DFT results

Crystal & Symmetry & System & Theory & Remark & Result \\
\hline
ruthenium metal & P6$_3$/mmc, No. 194 & isolated 0.64 nm thick (0001) slab, thickness of 3 atomic planes & PBEsol + non-self-consistent spin-orbit coupling on rescaled r2SCAN geometries & - & density of states at the Fermi level 0.938 states/(eV atom) \\
strontium-doped o-HfO$_2$ (Pbcn), dopant content 3.12% of cation sites, compensating oxygen-vacancy content 1.56% of oxygen sites & - & in-plane lattice fixed to the polar phase's (001) plane at -1% biaxial strain, most stable orientation of this phase, one Hf$_{31}$SrO$_{63}$ special quasirandom structure & r2SCAN+rVV10 & not checked against measurements & shortest edge of the pseudocubic cell 4.972 Å; middle edge of the pseudocubic cell 5.191 Å; longest edge of the pseudocubic cell 5.618 Å \\
Ni at the Σ11 [1-10] symmetric tilt grain boundary with (113) boundary plane in fcc Rh & - & substitutional solute on the Rh site, 2.78 atoms nm⁻² & PBEsol + Landauer transport & the same calculation in r2SCAN missed its lab check on pure metals' clean boundaries; what a magnetic solute adds depends strongly on the functional; the functionals differ on the solute's moment; may not be converged; its magnetic state is unsure & specific resistance of one spin channel alone (spin up) 0.472 fΩ m²; specific resistance of one spin channel alone (spin down) 0.472 fΩ m² \\
reaction of CH$_3$C(O)OOH with Si(SiH$_3$)$_3$(SiH$_2$OH) in water to give CH$_3$COOH and Si(SiH$_3$)$_3$(OSiH$_2$OH) & - & 1 M in pure H2O, no dissociation, no explicit solvent waters & PBE0-D3(BJ)/SMD//B3LYP-D4 & checked against only a few measurements & Gibbs energy of reaction at 25 °C -473.3 kJ/mol \\
low-density non-crystalline InGaZnO$_4$ (mass density 5.53 g/cm³) & - & O atom (bonded to 1 In and 2 Ga at 1.85 to 2.21 Å), non-defective cell, melt-quench realization 3 & LAK on r2SCAN geometries & such values missed their lab check; a learned potential made the glass & quadrupole coupling C_Q of ¹⁷O 4.02 MHz \\
amorphous SiO$_2$ surface bearing 4.1 OH groups per nm² & - & reaction O-H* + BuCCH → O-(BuCCH·H)* (BuCCH = 1-hexyne), 1.45 nm² slab cell, gas phase at 10 Pa & transition-state theory on rev-vdW-DF2//r2SCAN+rVV10 & this method missed its lab check on sticking probabilities; one patch of a glass that a learned potential made; the slab has a lower form & Arrhenius activation energy of the reaction from the adsorbed state (250 °C) 1.25 eV; log10 of the rate constant of the reaction from the adsorbed state in s⁻¹ (250 °C) -0.5; log10 of the reverse rate constant in s⁻¹ (250 °C) -6.2; log10 of the reaction probability per collision (250 °C) -10.2 \\
[SiF$_4$(OH)$_2$]²⁻ dissolved in water & - & octahedral, S = 0 & B3LYP-D4/C-PCM with no outer waters & - & shortest bond length from Si to F 1.727 Å; longest bond length from Si to F 1.744 Å; bond length from Si to hydroxide 1.769 Å \\
dissociative ionization of gaseous TaF$_5$(OH$_2$) to TaF$_5$⁺ + H$_2$O + 2e⁻ by electron impact & - & - & B2GP-PLYP-D3(BJ)//ωB97X-D3(BJ) & not checked against measurements & thermochemical threshold energy at 0 K 14.30 eV \\
pyridine adsorbed on bare bixbyite Y2O3(111) & - & undissociated, 0.52 molecules/nm² & RPBE-D3//r2SCAN+rVV10 & - & adsorption energy (negative if bound) -1.15 eV \\
bare, unpassivated (10-10) AlN & - & C atom (in C6H18HfN3; bonded to 3 H and N; C-N 1.46 Å) of the adsorbed product of the step Hf(NMe2)4 → Hf(NMe2)3* + NMe2*, coverage 1.08 × 10¹⁴ cm⁻² & r2SCAN on r2SCAN+rVV10 geometries & the product may have lower forms & Bader charge of C (ground state) 0.34 e; Bader charge of C (with the core hole, counting its charge) -0.79 e; adsorbate's gain of Bader electrons with the core hole (which overstates the charge transfer) 0.18 \\
gaseous W(CO)5(NMe3) & - & - & PBE0-D3(BJ) & - & dipole moment 6.60 D; HOMO energy -6.23 eV; theoretical HOMO-LUMO gap 4.32 eV; zero-point energy 435.5 kJ/mol; standard entropy at 298 K 546 J/(mol K); harmonic wavenumber of the strongest infrared band 2038 cm-1 \\
stack of MoSe2, WSe2 and WSe2 (bottom to top) in AbA BcB AbA stacking & - & stacking listed bottom to top, anions in uppercase, layers strained to a common in-plane lattice constant & rev-vdW-DF2 with spin-orbit coupling & not checked against measurements & valence band maximum relative to the vacuum above (at K) -5.036 eV; share of the valence band maximum on layer 1 from the bottom 1 %; share of the valence band maximum on layer 2 from the bottom 98 %; share of the valence band maximum on layer 3 from the bottom 1 %; conduction band minimum relative to the vacuum above (at 0.56 of the way from Γ to K) -4.092 eV; share of the conduction band minimum on layer 1 from the bottom 53 % \\
clean copper (111) surface & - & full inhibitor layer of diethyl sulfide (bound by Et2S → C4H9S* + ½ H2), surface cell area 1.48 nm², 2.7 molecules nm⁻² & r2SCAN+rVV10 & the full layer is unfavourable at 200 °C and 100 Pa & mean length of the C-Cu bonds to the surface 2.01 Å; mean length of the S-Cu bonds to the surface 2.37 Å; mean Bader charge of a molecule's largest adsorbed fragment -0.33 e; change in the cell's dipole moment from the uninhibited surface (positive if its positive end points outward) 1.51 e Å \\
GaN(10-10), with one F on each top Ga and one H on each top N & - & band of the Ga-F stretch of F bonded to Ga (6 modes per cell), 1.0 nm² surface cell & r2SCAN+rVV10 & not checked against measurements & infrared intensity (per cell, field normal to the surface) 130 km/mol \\
zincblende indium(III) arsenide & F-43m, No. 216 & substitutional silicon on the arsenic site, 1E20 defects/cc, defect charge -1, free-carrier scattering off & r2SCAN + T-matrix and Boltzmann transport & this method missed its lab check on dopants that give free carriers; the defect's scattering is probably a little low; the host's gap nearly or wholly closes in this functional & lattice thermal conductivity at 300 K (free paths limited by boundaries to 20 nm) 3.14 W/(m K); lattice thermal conductivity at 300 K (free paths limited by boundaries to 100 nm) 6.84 W/(m K); lattice thermal conductivity at 300 K (free paths limited by boundaries to 1000 nm) 13.9 W/(m K) \\
otherwise H-passivated Si(001)-2×1 surface with non-rebonded SB steps & - & reaction Si2H6(g) → Si2H5* + H* (dissociative adsorption) at two neighbouring atoms of a step's edge (bare Si and bare Si), 4.73 nm² supercell & transition-state theory on HSE06-D3(BJ)//r2SCAN+rVV10 & r2SCAN+rVV10 missed its lab check on barriers; a spin crossing wasn't calculated; its electronic state is in doubt & log10 of the rate constant of crossing the barrier in s⁻¹ (from the adsorbed state, 1000 °C) 11.4 \\